Calculated properties

When the Cu interstitial in B-Ta₂O₅ is calculated with r2SCAN with HSE06 band edges + a hydrogenic model with r2SCAN's band mass (remark: a lower state may be missing; less sure for a partly filled d or f shell; the host's gap is unsure), the trap level Et − Ev (+/0) is 4.71 eV and the donor ionization energy (+/0) is 0.03 eV.
We ran DD-r2SCAN on Li substituting for Zr in monoclinic ZrO₂ (space group P2₁/c) (ground-state structure at each charge state q) (remark: not checked against measurements) and found that its trap level Et − Ev (−/3−) is 2.03 eV, its ∂(ε(-1/-3) − E_VBM)/∂P is 11 meV/GPa and its pressure coefficient of EC − ε(-1/-3) is -9 meV/GPa.
We ran dielectric-dependent range-separated hybrid r2SCAN on a vacancy of S beside a vacancy of S across the layer in free-standing monolayer 1T-SnS2 (remark: such values missed their lab check) and found that its trap level Et − Ev (2+/+) is 1.16 eV, its trap depth Ec − Et (2+/+) is 2.42 eV, its ε(+2/+1) vs. vacuum is -6.86 eV, its trap level Et − Ev (+/0) is 1.79 eV, its donor ionization energy (+/0) is 1.80 eV and its ε(+1/0) vs. vacuum is -6.24 eV.
We ran r2SCAN with HSE06 band edges on Hf substituting for Be in bromellite (BeO) (remark: spin-orbit coupling matters here, and is left out; less sure for a partly filled d or f shell; an unsure finite-size correction; the host's gap may be too narrow) and found that its trap level Et − Ev (2+/+) is 5.84 eV, its trap depth Ec − Et (2+/+) is 3.72 eV, its trap level Et − Ev (−/3−) is 8.46 eV, its trap depth Ec − Et (−/3−) is 1.11 eV, its trap level Et − Ev (3−/4−) is 8.73 eV and its trap depth Ec − Et (3−/4−) is 0.83 eV.
When Si on In's site next to a vacancy of Ga in CuAu-I ordered InGaAs2 (space group P-4m2) (an ordered alloy, in its lowest form at each charge) is calculated with HSE06 hybrid DFT (remark: not checked against measurements), the acceptor ionization energy (0/−) is 0.12 eV, the ∂(ε(0/-1) − E_VBM)/∂P is -36 meV/GPa and the pressure coefficient of EC − ε(0/-1) is 140 meV/GPa.
We ran HSE06 hybrid DFT on the H interstitial next to P substituting for Si in β-Si₃N₄ (M_tot = 0 μ_B at q = 0, M_tot = 1 μ_B at q = -1) (remark: it has rearranged away from the named sites; one charge is never the lowest (negative U)) and found that its acceptor ionization energy (0/−) is 4.49 eV and its trap depth Ec − Et (0/−) is 1.27 eV.
When the Zn interstitial in WO₃ (space group P2₁/c) is calculated with HSE06 hybrid DFT (remark: a lower state may be missing; a less sure level; the host's gap is unsure; this method missed its lab check), the trap level Et − Ev (2+/+) is 2.98 eV and the trap depth Ec − Et (2+/+) is 0.12 eV.
When a Ga antisite on the N site in wurtzite GaN (space group P6₃mc) (ground-state structure at each charge state q) is calculated with HSE06 hybrid DFT (remark: not checked against measurements), the trap level Et − Ev (+/0) is 2.15 eV, the ∂(ε(+1/0) − E_VBM)/∂P is 3 meV/GPa and the pressure coefficient of EC − ε(+1/0) is 35 meV/GPa.
We ran HISS on Cd substituting for Hf in monoclinic HfO₂ (M_tot = 1 μ_B at q = +1, M_tot = 0 μ_B at q = 0) (remark: the same atoms are lower as another defect; this method missed its lab check) and found that its trap level Et − Ev (+/0) is 1.16 eV and its donor ionization energy (+/0) is 5.42 eV.
Experimentally, Si (Fd-3m) has a defect level above the valence band of 0.58 eV (for Ta, donor), a defect level below the conduction band of 0.43 eV (for Ta, donor) and a defect level below the conduction band of 0.22 eV (for Ta, acceptor). When substitutional Ta in diamond cubic Si is calculated with r2SCAN with HSE06 band edges (remark: spin-orbit coupling matters here, and is left out; less sure for a partly filled d or f shell), the trap level Et − Ev (+/0) is 0.35 eV, the donor ionization energy (+/0) is 0.79 eV, the acceptor ionization energy (0/−) is 0.85 eV and the trap depth Ec − Et (0/−) is 0.29 eV.
We ran r2SCAN meta-GGA on Cu on Al's site in alpha-Al2O3 (space group R-3c) (in its lowest form at each charge) (remark: not checked against measurements) and found that its trap level Et − Ev (−/2−) is 4.31 eV, its ∂(ε(-1/-2) − E_VBM)/∂P is 26 meV/GPa and its pressure coefficient of EC − ε(-1/-2) is 24 meV/GPa.
We ran r2SCAN meta-GGA on W on In's site next to Zn on Ga's site in InGaZnO4 (space group P2/m) (with its cations ordered, in its lowest form at each charge) (remark: not checked against measurements) and found that its trap level Et − Ev (2+/+) is 1.58 eV, its ∂(ε(+2/+1) − E_VBM)/∂P is -32 meV/GPa and its pressure coefficient of EC − ε(+2/+1) is 52 meV/GPa.
We ran rev-vdW-DF2 on Ge on In's site beside a vacancy of Se in free-standing monolayer InSe (remark: such values missed their lab check) and found that its trap level Et − Ev (2+/+) is -0.82 eV, its trap depth Ec − Et (2+/+) is 2.28 eV, its ε(+2/+1) vs. vacuum is -6.97 eV, its trap level Et − Ev (+/0) is 0.62 eV, its donor ionization energy (+/0) is 0.85 eV and its ε(+1/0) vs. vacuum is -5.54 eV.
We ran DD-r2SCAN on Li substituting for In in cubic In₂O₃ (on In bonded to 6 O at 2.19 Å on average, magnetization 1 μB per cell at charge +1 and 0 μB per cell at charge 0) (remark: the same atoms are lower as another defect) and found that its trap level Et − Ev (+/0) is 1.16 eV and its donor ionization energy (+/0) is 2.36 eV.
When the K interstitial in zincblende GaAs is calculated with HSE06 + a hydrogenic model with r2SCAN's band mass (remark: a lower state may be missing; spin-orbit coupling matters here, and is left out; this method missed its lab check), the trap level Et − Ev (+/0) is 1.36 eV and the donor ionization energy (+/0) is 0.00 eV.
When Tc substituting for Ga in zincblende GaP (space group F-43m) (M_tot = 1 μ_B at q = +1, M_tot = 0 μ_B at q = 0) is calculated with DD-r2SCAN, the trap level Et − Ev (+/0) is 0.30 eV and the donor ionization energy (+/0) is 2.06 eV.
We ran DD-RSH-CAM on Rh on Ti's site in tetragonal BaTiO3 (space group P4mm) (remark: the perfect host is probably unstable at 0 K; less sure for a partly filled d or f shell) and found that its trap level Et − Ev (−/2−) is 2.95 eV, its trap depth Ec − Et (−/2−) is 1.40 eV, its trap level Et − Ev (2−/3−) is 3.58 eV and its trap depth Ec − Et (2−/3−) is 0.78 eV.
We ran r2SCAN with HSE06 band edges on W substituting for Y in rhombohedral YOF (remark: spin-orbit coupling matters here, and is left out; less sure for a partly filled d or f shell; the host's gap may be too narrow) and found that its trap level Et − Ev (3+/2+) is 2.72 eV, its trap depth Ec − Et (3+/2+) is 3.92 eV, its trap level Et − Ev (2+/+) is 3.37 eV, its trap depth Ec − Et (2+/+) is 3.27 eV, its trap level Et − Ev (+/−) is 5.03 eV and its trap depth Ec − Et (+/−) is 1.61 eV.
We ran r2SCAN with HSE06 band edges on Fe on Ti's site in tetragonal PbTiO3 (space group P4mm) (remark: less sure for a partly filled d or f shell; the host's gap is unsure; this method missed its lab check) and found that its trap level Et − Ev (+/−) is 0.38 eV, its trap depth Ec − Et (+/−) is 2.68 eV, its trap level Et − Ev (−/2−) is 2.39 eV and its trap depth Ec − Et (−/2−) is 0.66 eV.
When Si substituting for W in free-standing monolayer WSi₂N₄ is calculated with HSE06 hybrid DFT (remark: a charge is only barely stable; such values missed their lab check), the trap level Et − Ev (+/0) is 0.08 eV, the donor ionization energy (+/0) is 2.56 eV and the ε(+1/0) vs. vacuum is -5.40 eV.
When Cd on C's site in C (space group Fd-3m) (in its lowest form at each charge) is calculated with DD-r2SCAN, the acceptor ionization energy (0/−) is 2.72 eV, the ∂(ε(0/-1) − E_VBM)/∂P is 3 meV/GPa and the pressure coefficient of EC − ε(0/-1) is 3 meV/GPa.
When the Si interstitial in cubic BP is calculated with DD-RSH-CAM (remark: a lower state may be missing; this method missed its lab check), the trap level Et − Ev (2+/0) is 0.81 eV and the trap depth Ec − Et (2+/0) is 1.14 eV.
In experiments on Ge (Fd-3m), the defect level above the valence band is 0.3 eV (for O, acceptor (0/-), substitutional). When substitutional O in Ge-I (M_tot = 0 μ_B at q = 0, M_tot = 1 μ_B at q = -1) is calculated with HISS (remark: it has rearranged away from the named sites; this method missed its lab check), the acceptor ionization energy (0/−) is 0.44 eV and the trap depth Ec − Et (0/−) is 0.63 eV.
When Co_S in free-standing monolayer 2H-MoS₂ is calculated with r2SCAN+rVV10 (remark: such values missed their lab check), the trap level Et − Ev (+/0) is 0.46 eV, the donor ionization energy (+/0) is 1.30 eV, the ε(+1/0) vs. vacuum is -5.70 eV, the acceptor ionization energy (0/−) is 1.72 eV, the trap depth Ec − Et (0/−) is 0.05 eV and the ε(0/-1) vs. vacuum is -4.44 eV.
When Ta substituting for W in tungstenite (WS₂) (space group P6₃/mmc) is calculated with r2SCAN+rVV10 with HSE06 band edges + a hydrogenic model with r2SCAN's band mass (remark: spin-orbit coupling matters here, and is left out; less sure for a partly filled d or f shell; this method missed its lab check), the acceptor ionization energy (0/−) is 0.09 eV and the trap depth Ec − Et (0/−) is 1.49 eV.
We ran r2SCAN+rVV10 on an adatom of Si on free-standing monolayer 2H-MoSe2 (remark: the same atoms are lower as another defect; such values missed their lab check) and found that its trap level Et − Ev (+/0) is 0.74 eV, its donor ionization energy (+/0) is 0.83 eV and its ε(+1/0) vs. vacuum is -4.84 eV.
When Mo substituting for Al in Al₇BN₈ (space group Cm) (ordered-alloy cell, site 4b, N coordination number 4, mean interatomic distance to these N atoms 1.90 Å) is calculated with r2SCAN with HSE06 band edges (remark: less sure for a partly filled d or f shell; the host's gap may be too narrow), the trap level Et − Ev (2+/+) is 2.27 eV, the trap depth Ec − Et (2+/+) is 2.81 eV, the trap level Et − Ev (+/0) is 3.43 eV, the donor ionization energy (+/0) is 1.65 eV, the acceptor ionization energy (0/−) is 3.94 eV and the trap depth Ec − Et (0/−) is 1.15 eV.
When the Cu interstitial in monoclinic As₂Se₃ is calculated with DD-RSH-CAM (remark: a lower state may be missing; less sure for a partly filled d or f shell; this method missed its lab check), the trap level Et − Ev (+/−) is 1.81 eV and the trap depth Ec − Et (+/−) is 0.38 eV.
We ran G0W0@r2SCAN + r2SCAN relaxation energies on N substituting for O in normal spinel MgAl₂O₄ (remark: an unsure finite-size correction; the carriers may be the host's own; a charge may not be stable; the host's gap may be too narrow; not converged with the cell's size; not checked against measurements) and found that its trap level Et − Ev (4+/3+) is 0.75 eV and its trap level Et − Ev (3+/2+) is 1.80 eV.
We ran dielectric-dependent range-separated hybrid r2SCAN on Ge on Se's site in free-standing monolayer 2H-WSe2 (remark: such values missed their lab check) and found that its trap level Et − Ev (+/0) is 0.18 eV, its donor ionization energy (+/0) is 2.40 eV, its ε(+1/0) vs. vacuum is -5.59 eV, its acceptor ionization energy (0/−) is 1.14 eV, its trap depth Ec − Et (0/−) is 1.44 eV and its ε(0/-1) vs. vacuum is -4.63 eV.
We ran rev-vdW-DF2 on Pd_Mo in free-standing monolayer 2H-MoTe₂ (remark: such values missed their lab check) and found that its trap level Et − Ev (2+/+) is -0.38 eV, its trap depth Ec − Et (2+/+) is 1.49 eV, its ε(+2/+1) vs. vacuum is -5.46 eV, its trap level Et − Ev (−/2−) is 1.57 eV, its trap depth Ec − Et (−/2−) is -0.46 eV and its ε(-1/-2) vs. vacuum is -3.51 eV.
When an extra Tl atom in amorphous Si3N4 (mean over cells' lowest sites) is calculated with HSE06 on r2SCAN geometries (remark: not checked against measurements; a learned potential made the glass; the guest binds to a flaw of the glass in some cells; charge or spin leaves the guest in some cells), the trap level Et − Ev (3+/+) is 0.40 eV.